Calculations on K2MgF4 (space group I4/mmm) with r2SCAN yield an energy separation between the two highest valence bands of 0.00 eV.
With r2SCAN+rVV10, we obtain for Cl$_{2}$F$_{5}$Tl$_{3}$Zn$_{2}$ (space group I4/mmm) an energy separation between the two highest valence bands of 0.00 eV.
With r2SCAN, we obtain for SrReN3 (space group C2/c) an energy separation between the two highest valence bands of 0.00 eV.
With r2SCAN, we obtain for Mg4(CN2)N2 (space group Pnma) an energy separation between the two highest valence bands of 0.00 eV.
Calculations on copper magnesium scandium selenide (Cu$_{3}$MgScSe$_{4}$) (space group P$\bar{4}$3m) with r2SCAN yield an energy separation between the two highest valence bands of 0.00 eV.
Calculations on C$_{16}$H$_{16}$ClNO$_{2}$ (space group P$\bar{1}$) with r2SCAN+rVV10 yield an energy separation between the two highest valence bands of 0.06 eV.
Calculations on N$_{2}$O$_{2}$Pd (space group R$\bar{3}$m) with r2SCAN+rVV10 yield an energy separation between the two highest valence bands of 1.03 eV.
Calculations on calcium platinum oxide (Ca$_{2}$PtO$_{4}$) (space group Pbca) with r2SCAN yield an energy separation between the two highest valence bands of 0.03 eV.
Calculations on TiMnPtAl intermetallic (space group F$\bar{4}$3m) with r2SCAN yield an energy separation between the two highest valence bands of 0.00 eV.
Calculations on Br$_{4}$CsOPa (space group C2/m) with r2SCAN+rVV10 yield an energy separation between the two highest valence bands of 0.06 eV.
With r2SCAN+rVV10, we obtain for C16H18N2O3S (space group P-1) an energy separation between the two highest valence bands of 0.01 eV.
Calculations on potassium thallium bromide (KTlBr$_{4}$) (space group Pnna) with r2SCAN+rVV10 yield an energy separation between the two highest valence bands of 0.00 eV.
With r2SCAN, we obtain for cesium platinum copper hydride (CsPtCuH$_{6}$) (space group P312) an energy separation between the two highest valence bands of 0.00 eV.
With r2SCAN, we obtain for FInO$_{3}$Ra$_{2}$ (space group P4/nmm) an energy separation between the two highest valence bands of 0.00 eV.
Calculations on barium zinc fluoride (Ba$_{4}$Zn$_{3}$F$_{14}$) (space group P$\bar{6}$2m) with r2SCAN yield an energy separation between the two highest valence bands of 0.00 eV.
With r2SCAN, we obtain for zirconium titanium oxide (ZrTi$_{2}$O$_{6}$) (space group P1) an energy separation between the two highest valence bands of 0.03 eV.
With r2SCAN, we obtain for cesium lanthanum molybdenum oxide (CsLaMo$_{2}$O$_{8}$) (space group P$\bar{3}$m1) an energy separation between the two highest valence bands of 0.00 eV.
Calculations on rubidium potassium thallium chloride (RbKTlCl$_{3}$) (space group P2$_{1}$/m) with r2SCAN+rVV10 yield an energy separation between the two highest valence bands of 0.03 eV.
With r2SCAN, we obtain for B$_{3}$Se$_{10}$Tl$_{3}$ (space group P$\bar{1}$) an energy separation between the two highest valence bands of 0.09 eV.
Calculations on Bi$_{2}$O$_{5}$P (space group C2/c) with r2SCAN yield an energy separation between the two highest valence bands of 0.25 eV.
Calculations on C$_{5}$H$_{7}$N$_{3}$S (space group P2$_{1}$/c) with r2SCAN+rVV10 yield an energy separation between the two highest valence bands of 0.00 eV.
Calculations on NaLiBa2Cl6 (space group P21/c) with r2SCAN+rVV10 yield an energy separation between the two highest valence bands of 0.00 eV.
Calculations on Al$_{2}$Ga$_{3}$La$_{3}$O$_{14}$Sn (space group P321) with r2SCAN yield an energy separation between the two highest valence bands of 0.00 eV.
Calculations on ClCsO$_{6}$Sb$_{4}$ (space group P6/mmm) with r2SCAN+rVV10 yield an energy separation between the two highest valence bands of 0.02 eV.
With r2SCAN, we obtain for NaLi2TaO4 (space group I-42m) an energy separation between the two highest valence bands of 0.03 eV.
Calculations on niobium osmium antimonide (NbOsSb) (space group F$\bar{4}$3m) with r2SCAN yield an energy separation between the two highest valence bands of 0.00 eV.
With r2SCAN, we obtain for As$_{2}$Hf$_{3}$Ni$_{4}$Sb$_{2}$ (space group I$\bar{4}$2m) an energy separation between the two highest valence bands of 0.00 eV.
With r2SCAN, we obtain for cubic O$_{3}$PbTi (space group Pm$\bar{3}$m) an energy separation between the two highest valence bands of 1.01 eV.
With r2SCAN, we obtain for AsBi$_{3}$O$_{7}$ (space group R3m) an energy separation between the two highest valence bands of 0.00 eV.
With r2SCAN, we obtain for AgIn5S8 (space group F-43m) an energy separation between the two highest valence bands of 0.00 eV.
Calculations on C$_{8}$H$_{16}$CuIN$_{2}$ (space group C222$_{1}$) with r2SCAN+rVV10 yield an energy separation between the two highest valence bands of 0.05 eV.
Calculations on Tb₃DyN₄ (space group Pm3̄m, No. 221) with r2SCAN yield an energy separation between the two highest valence bands of 0.00 eV.